DFT results

With r2SCAN+U, we obtain for ferrobustamite (Ca$_{5}$FeSi$_{6}$O$_{18}$) a mean phonon frequency (Ca) of 225 cm-1, a mean phonon frequency (Fe) of 190 cm-1, a mean phonon frequency (Si) of 593 cm-1 and a mean phonon frequency (O) of 491 cm-1. Calculations on tetragonal MgCdS$_{2}$ (I4$_{1}$/amd) with r2SCAN meta-GGA yield a mean phonon frequency (Mg) of 201 cm-1, a mean phonon frequency (Cd) of 97 cm-1 and a mean phonon frequency (S) of 211 cm-1. Calculations on monoclinic CoSi$_{3}$P$_{3}$ (P2$_{1}$) with r2SCAN meta-GGA yield a mean phonon frequency (Co) of 269 cm-1, a mean phonon frequency (Si) of 338 cm-1 and a mean phonon frequency (P) of 335 cm-1. Calculations on monoclinic antimony selenide (C2/m) with r2SCAN+rVV10 yield a mean phonon frequency (Sb) of 99 cm-1 and a mean phonon frequency (Se) of 121 cm-1. Calculations on beta-KCeF$_{4}$ with r2SCAN+U yield a mean phonon frequency (K) of 141 cm-1, a mean phonon frequency (Ce) of 145 cm-1 and a mean phonon frequency (F) of 252 cm-1. Calculations on rhombohedral Sb$_{8}$Te$_{9}$ (R-3m) with r2SCAN+rVV10 yield a mean phonon frequency of 90 cm-1, a Debye temperature of the mean phonon frequency of 173 K, a widest phonon gap of 0 cm-1, a zero point energy of 16.8 meV/atom and an isochoric specific heat at 298 K of 0.196 J/(g K). With r2SCAN meta-GGA, we obtain for CrVS3 (P21/m) a mean phonon frequency (Cr) of 230 cm-1, a mean phonon frequency (V) of 219 cm-1 and a mean phonon frequency (S) of 269 cm-1. Calculations on monoclinic Mg$_{3}$SeS$_{2}$ (Cc) with r2SCAN meta-GGA yield a mean phonon frequency (Mg) of 256 cm-1, a mean phonon frequency (Se) of 138 cm-1 and a mean phonon frequency (S) of 236 cm-1. With r2SCAN+rVV10, we obtain for trigonal PtSeS (P3m1) a mean phonon frequency (Pt) of 149 cm-1, a mean phonon frequency (Se) of 188 cm-1 and a mean phonon frequency (S) of 285 cm-1. Calculations on tetragonal Fr$_{2}$PdCl$_{5}$ (P4/mmm) with r2SCAN+rVV10 yield a mean phonon frequency of 137 cm-1, a Debye temperature of the mean phonon frequency of 263 K, a widest phonon gap of 25 cm-1, a zero point energy of 25.5 meV/atom and an isochoric specific heat at 298 K of 0.260 J/(g K). Calculations on tetragonal Ca$_{2}$As (I4/mmm) with r2SCAN+rVV10 yield a mean phonon frequency of 146 cm-1, a Debye temperature of the mean phonon frequency of 279 K, a widest phonon gap of 0 cm-1, a zero point energy of 27.1 meV/atom and an isochoric specific heat at 298 K of 0.461 J/(g K). Calculations on ZnGa2Te4 (I-42m) with r2SCAN+rVV10 yield a mean phonon frequency (Zn) of 139 cm-1, a mean phonon frequency (Ga) of 161 cm-1 and a mean phonon frequency (Te) of 109 cm-1.